compound	system	theory	remark	result
interstitial H in amorphous InGaZnO4	mean over sites	HSE06 (relaxed in HSE06)	a learned potential made the glass; not checked against measurements; the RPA puts such levels lower in energy	position of the (+1/-1) defect level below the bottom of the conduction band (hydride centres only in the -1 state) -0.86 eV
one N atom replacing one O atom in amorphous In-Ga-Zn oxide (In:Ga:Zn atomic ratio 2:1:3)	on a host O site, original nearest neighbours Zn (1.94 Å), Zn (1.97 Å), In (2.12 Å) and In (2.27 Å)	hybrid DFT (HSE06)	a learned potential made the glass; not checked against measurements, and a related check on crystals missed; the RPA puts such levels lower in energy; one site in one model	E_CBM - E(+/−) 0.79 eV